Simulation summary

| crystal | system | theory | remark | Mg 2p3/2 core-electron binding energy (CEBE) from the adsorbate-free substrate's vacuum level on a scale anchored to one measured line [eV] |
|---|---|---|---|---|
| Si(100)(2×1) with 0.5 ML NH2 and 0.5 ML H paired on each dimer, with NH2 confined to one side of the row | Mg atom (bonded to 7 C, and to 2 N of the surface) of intact adsorbed MgCp2, coverage 0.85 per nm² | PBEsol ΔSCF on r2SCAN+rVV10 geometries | its lab check passed, but had no case like this; partly dissociated, with a bond stretched by over 18%; its calibration, in a metal, may not carry over | 54.18 |
| bare MgO (100) substrate | surface Mg atom (bonded to 5 O, and to O of the adsorbate; level with the adsorbate-free surface's top heavy atom) beside intact adsorbed H2O, coverage 0.71 per nm² | PBEsol ΔSCF on r2SCAN+rVV10 geometries | its calibration, in a metal, may not carry over | 53.60 |
| β-Si3N4 (0001) facet functionalized with NH2 at 6.0/nm² and NH at 6.0/nm² | Mg atom (bonded to 7 C, and to N of the surface) of intact adsorbed MgCp2, coverage 0.67 per nm² | HSE06 ΔSCF on r2SCAN+rVV10 geometries | its lab check passed, but had no case like this; partly dissociated, with a bond stretched by over 18%; its calibration, in a metal, may not carry over | 54.75 |
| α-cristobalite SiO2(101) with 4.9 single silanols per nm² | Mg atom (in Cl3HfMgO; bonded to O, and to 4 O of the surface) of the adsorbed product of the step Mg-O-H* + HfCl4 → Mg-O-HfCl3* + HCl (earlier: MgCp2 binds at O-H and loses Cp as CpH, then H2O replaces the grafted group's Cp with OH, releasing CpH), coverage 0.61 per nm² | PBEsol ΔSCF on r2SCAN+rVV10 geometries | its lab check passed, but had no case like this; its calibration, in a metal, may not carry over; the product may have lower forms | 56.30 |